Calculated properties

At the r2SCAN ΔSCF on r2SCAN+rVV10 geometries level, a surface Ga atom (bonded to 4 O; 3.4 Å below the surface's top heavy atom; one of 4 alike) of hydroxyl-terminated beta-Ga₂O₃ (010) surface carrying 5.8 OH/nm² at terminal sites and 5.8 OH/nm² at bridging sites (remark: its lab check passed, but had no case like this) shows a ΔBE(Ga 2p3/2) vs. the substrate peak of 0.22 eV, a Ga 2p3/2 CLS in the initial-state approximation, relative to the substrate peak of 0.24 eV and a ΔBE_final(Ga 2p3/2) vs. substrate peak of -0.02 eV. According to r²SCAN, Ge (Fd-3m) (stretched along [210], otherwise unconstrained) has a true stress at 1% tensile strain of 1.19 GPa, a true stress at 2.5% tensile strain of 2.94 GPa, a true stress at 5% tensile strain of 5.61 GPa, a true stress at 7.5% tensile strain of 7.97 GPa, a true stress at 10% tensile strain of 9.91 GPa and a true stress at 12.5% tensile strain of 11.4 GPa. At the r2SCAN+rVV10 level, ZrO₂, polar orthorhombic phase (Pca21) ((111) orientation, +2% biaxial strain, uniform P reversal, polar ↔ spacer layer exchange) (remark: not checked against measurements; another path to the same state is lower) shows a ΔE_sw (switching barrier) of 78.1 meV per formula unit. According to ωB97X-D3(BJ), the product complex of the gas-phase protolysis RuCp2 + N2H4 → Ru(NH2NH)Cp + CpH (spin multiplicity 1) has an entropy relative to the separated reactants at 298 K and 1 bar of -156.2 J/(mol K) and a Hirshfeld partial charge summed over the first reactant's atoms of -0.01 e. At the r²SCAN level, L12 In₃Sc (r²SCAN geometry) shows a G/A (ballistic) across (001) of 0.679 ×10¹⁵ S/m², a G/A (ballistic) across (110) of 0.674 ×10¹⁵ S/m² and a G/A (ballistic) across (111) of 0.662 ×10¹⁵ S/m². According to HSE06, wurtzite GaN with Be on 8.33% of the cation sites and O on 8.33% of the anion sites (stress-free, one quasi-random Ga44Be4N44O4 cell) (remark: not checked against measurements) has a κ_⊥ (static, perpendicular to c, fixed strain) of 9.71 and a static relative permittivity ε_r along c at constant strain of 10.37. At the HISS level, an O vacancy with added N near the interface of amorphous Al2O3 on amorphous InGa3Zn2O8 (1.1 Å into the amorphous InGa3Zn2O8 from interface 1) (remark: one site in one model; a metastable level in HSE06; includes a wider rearrangement of the stack; the same calculation in HSE06 missed its lab check) shows a thermodynamic transition level ε(+3/+2) relative to the valence band maximum of amorphous InGa₃Zn₂O₈ of 2.34 eV and a thermodynamic transition level ε(+1/0) relative to the valence band maximum of amorphous InGa₃Zn₂O₈ of 2.81 eV. According to PBEsol (partly with r2SCAN force constants) + T-matrix and Boltzmann transport, a substitutional Li impurity at the In site in bixbyite In₂O₃ (In site with C2 symmetry, charge state -2, free-carrier scattering neglected, defect concentration 1 × 10²⁰ cm⁻³) (remark: the same calculation in r2SCAN missed its lab check on dopants that give free carriers; the defect's scattering is probably a little low; the change in the bonds probably reaches beyond the atoms calculated; rough, as an atom is too loosely held to be harmonic) has a mean defect-induced phonon scattering rate at 0.5 THz of 0.097 ns⁻¹, a mean defect-induced phonon scattering rate at 1 THz of 1.4 ns⁻¹, a mean defect-induced phonon scattering rate at 1.5 THz of 7.2 ns⁻¹, a mean defect-induced phonon scattering rate at 2 THz of 23 ns⁻¹, a mean defect-induced phonon scattering rate at 3 THz of 56 ns⁻¹ and a mean defect-induced phonon scattering rate at 4 THz of 81 ns⁻¹. According to scalar-relativistic MP2, an isolated neutral H–Sn atom pair (ΔE = E_pair − ΣE_atom, lowest electronic state identified) (remark: not checked against measurements) has an interaction potential at an internuclear distance of 0.6 Å of 67.03 eV, an interaction potential at an internuclear distance of 0.7 Å of 40.87 eV, an interaction potential at an internuclear distance of 0.8 Å of 25.56 eV, an interaction potential at an internuclear distance of 0.9 Å of 15.56 eV, an interaction potential at an internuclear distance of 1 Å of 8.980 eV and an interaction potential at an internuclear distance of 1.1 Å of 4.634 eV. At the PBEsol + defect scattering theory level, interstitial C in Pt2Si (I4/mmm) (remark: not checked against measurements; a host atom left its site as it relaxed; spin-orbit coupling would change it; another form has nearly the same energy) shows an average residual resistivity per at.% over crystal directions, dilute limit of 9.36 μΩ cm per at.%. According to r²SCAN, Tc on Hf's site in monoclinic HfO2 (P21/c) (net spin 1 μB at charge +2 and 2 μB at charge +1) (remark: the host also self-traps holes; such barriers missed their lab check, and real ones can be far lower) has a classical barrier for hole capture at charge state +1 (configuration-coordinate diagram) of 0.02 eV and a nonradiative hole capture barrier in the Marcus approximation, charge state +1 before capture of 0.02 eV. At the RPBE ΔSCF on r2SCAN+rVV10 geometries level, a Sn atom (in C6H18N3Sn; bonded to 3 N, and to Ru of the surface) of reacted Sn(NMe2)4 (split into C6H18N3Sn (on Ru) and C2H7N (with H from the slab, with no bond to the surface)) on Ru(0001) with one fcc-bound H atom per top-layer Ru atom (adsorbed at an areal density of 0.99/nm²) (remark: not checked against measurements; other products may be lower) shows a core-level Sn 3d5/2 binding-energy shift (relative to Sn bonded to 4 N in gaseous Sn(NMe2)4, after adding the adsorbate-free surface's work function) of -1.28 eV. According to r2SCAN+rVV10 on r2SCAN geometries, interstitial Mo in amorphous HfSiO₄ (defect charge +1, E_F at mid-gap, mean over cells (lowest-energy site in each)) (remark: not checked against measurements; a learned potential made the glass) has a solution energy relative to bulk Mo of 2.35 eV and a solution energy relative to an isolated Mo atom of -3.64 eV. At the LAK on r2SCAN geometries level, an O atom (neighbours Zn at 1.94 Å (which has 4 O), Ga at 1.95 Å (4 O), In at 2.13 Å (5 O), In at 2.44 Å (5 O); 2.93 Å from the defect) at an O vacancy (charge +1; the missing O was bonded to 1 In and 3 Zn; nearest metals In at 2.1 Å, Zn at 2.1 Å, Zn at 2.4 Å, Zn at 3.0 Å and Zn at 3.1 Å) in low-density a-InGaZnO₄ (ρ = 4.75 g/cm³) (remark: a learned potential made the glass; it may ionize in a larger cell; this form is never the stable one in HSE06) shows a s contribution to the local spin moment in the PAW sphere of 0.008 electrons and a p-electron spin moment of the atom within its PAW sphere of 0.034 electrons. At the r²SCAN level, Y-substituted wurtzite GaN (33.3% cation-site substitution) (fully relaxed, single Ga₃₂Y₁₆N₄₈ SQS) (remark: the same calculation in r2SCAN+rVV10 missed its lab check) shows an ordinary component of the high-frequency dielectric tensor, E ⊥ c of 5.99 and an electronic dielectric constant along [0001] of 6.03. According to r2SCAN+rVV10 on rev-vdW-DF2 geometries, an ordered monolayer of the amine C8H19N (R-NH2 → RNH2*, R = octyl) on clean Co(0001) single-crystal surface (areal density 3.81 nm⁻², 1-molecule supercell) (remark: this kind of calculation missed its lab check; such changes were mostly too negative) has an overlayer-induced change in work function ΔW of -2.68 eV. According to ωB97M-V//ωB97X-D3(BJ), the gas-phase dissociation SiBr(OMe)2⁻ → SiBr(OMe) + OCH3⁻ (remark: not checked against measurements) has a ΔE of dissociation at 0 K of 3.53 eV. According to HSE06, an N dangling bond (backed by three Al) with O in place of the N near the interface of Al2O3 on Al0.25Ga0.75N(0001) (at a depth of 1.3 Å in Al₀.₂₅Ga₀.₇₅N, measured from interface 2 between its N face (000-1) and Al₂O₃) (remark: one site in one model) has a net spin moment, q = 0 of 0.00 μB, a minimum bond length at the O atom (O–Al bond), charge state 0 of 1.847 Å and an IAO charge of the O atom, charge state 0 of -0.86 e. At the DD-r2SCAN level, a W interstitial defect in hexagonal GaN (ground-state structure at each charge state q) (remark: not checked against measurements) shows a ΔV_rel (q = +4, E_F = E_V) of 22.1 Å3, a relaxation volume in charge state +4 with the Fermi level at the conduction band minimum of 46.2 Å3, a formation energy shift per percent of tensile biaxial (001) strain, q = +4, at E_F = E_V of -597 meV/%, a dE_f/dε for uniaxial stress ∥ [100] (ε > 0 in tension, q = +4, E_F = E_VBM, min. over orientations) of -214 meV/% and a strain coefficient of the formation energy (tension positive) for uniaxial loading along [100] with free lateral relaxation, most positive over orientations, charge +4, Fermi level at E_V of -195 meV/%. At the PBE0-D3(BJ)//ωB97X-D3(BJ) level, the gas-phase ion-pair formation e⁻ + isoprene → CH3C(CH2)CCH2⁺ + H⁻ + e⁻ (parent molecule: 2-methyl-1,3-butadiene) (remark: not checked against measurements) shows a thermodynamic energy threshold E_thr at 0 K of 10.84 eV. At the ωB97M-V//PBE0-D3(BJ) level, the gas-phase reaction LaCp2Cl → LaCp2 + Cl (remark: not checked against measurements) shows a reaction enthalpy for bond cleavage at 298 K of 535.5 kJ/mol, a Gibbs energy change on reaction at 298 K and 1 bar of 506 kJ/mol, a Gibbs energy change on reaction at 500 K and 1 bar of 484 kJ/mol and a Gibbs energy change on reaction at 700 K and 1 bar of 461 kJ/mol. At the r2SCAN + Landauer transport level, the fcc Ir(001)/C/fcc Ir(001) junction with 6.8 C atoms per nm² (stacking from bottom to top, close-packed rows parallel) (remark: this method missed its lab check on sharp joins of pure metals; an idealized interface) shows an AR of 0.265 fΩ m², an average reflection probability R of 34.8 % and a Landauer conductance per unit cross-sectional area of 1.315 ×10¹⁵ S/m². At the r2SCAN+rVV10 level, anatase TiO2 ((001) film at -2% biaxial strain, space group I41/amd, the ideal anatase cell's axes a ≤ b) (remark: not checked against measurements; from finite fields, so perhaps 2-3% low) shows an optical relative permittivity parallel to a of 6.10, an ε_∞ (E ∥ b) of 6.10 and a clamped-ion dielectric constant in the c direction of 5.59. At the r2SCAN on r2SCAN+rVV10 geometries level, a C atom (bonded to H, C and S; C-C 1.39 Å, C-S 1.70 Å) of intact adsorbed thiophene on bare α-Al2O3(0001) (coverage 0.73 per nm²) shows a ground-state Bader charge of C of -0.36 e, a Q_Bader of C (final state, incl. core-hole charge) of -1.29 e and a Bader electrons gained by the adsorbate upon core-hole creation (overestimates the charge transfer) of 0.15.